{"formula": "Sc3GaO", "case": "(110)-oriented film, thickness ≈ 13 Å, indices referred to the ordered cell", "xc": "PBEsol", "electron work function [eV]": 3.09}
{"formula": "Sc3Ir2Ni", "sg": "P4/mmm", "case": "(101) surface, 9.0 Å film", "xc": "r2SCAN", "mean NN distance [Å]": 2.625, "film thickness (nucleus to nucleus) [Å]": 7.785, "shortest interatomic distance [Å]": 2.517}
{"formula": "FeNi5Pt8In2", "sg": "Fmmm, no. 69", "xc": "PBEsol", "net magnetization [μ_B/atom]": 0.51}
{"formula": "tetragonal silver gallium sulfide", "xc": "HSE06", "enthalpy of formation [eV atom⁻¹]": -0.63, "measured": "formation enthalpy -302.8 kJ/mol (298 K, EMF)"}
{"formula": "ZrIr2Cu", "sg": "P4/mmm", "case": "neutral Cu vacancy, 32-atom cell", "xc": "r2SCAN", "average outward displacement of the defect's nearest neighbors [Å]": -0.025, "maximum host-atom displacement Δr_max [Å]": 0.113}
{"formula": "Ga3Al4P2As5", "sg": "I-4m2, no. 119", "case": "aluminum-site zinc (ZnAl) (next to 2 As and 2 P), substituted fraction x = 1/8", "xc": "r2SCAN", "lattice parameter along the a axis [Å]": 3.963, "cell length c [Å]": 39.34, "mean dopant–neighbour distance over the 4 closest atoms [Å]": 2.410, "ΔV_atom/V_atom [%]": -0.218}
{"formula": "Ti3Cr2Si3", "sg": "P6_3/mcm, no. 193", "case": "neutral hydrogen at an interstitial site (H_i), supercell of 32 atoms", "xc": "LDA", "remark": "doubtful: the average over energy may be far from the value at the Fermi level itself, and can even change the other way", "N(E) within ~0.4 eV of EF [states/eV per atom]": 0.823}
{"formula": "MgCd5S2Se4", "sg": "Cm, no. 8", "xc": "PBEsol", "atomic volume [Å³ per atom]": 26.6}
{"formula": "HgZn2S3", "sg": "Imm2, no. 44", "xc": "PBEsol", "enthalpy of formation [eV atom⁻¹]": -0.59}
{"formula": "Y3Ru2Zn(110) slab", "sg": "P4/mmm, no. 123", "case": "9.6 Å thick film", "xc": "r2SCAN", "electron work function [eV]": 3.58}
{"formula": "NaOsF6", "sg": "C2, no. 5", "xc": "r2SCAN", "largest local magnetic moment (spin contribution) [μB]": 2.281}
{"formula": "L12 Ni3Sn", "sg": "Pm-3m, no. 221", "case": "nickel-site tungsten (WNi), substituted fraction x = 1/24", "xc": "r2SCAN", "N(E) within ~0.4 eV of EF [states/eV per atom]": 0.720}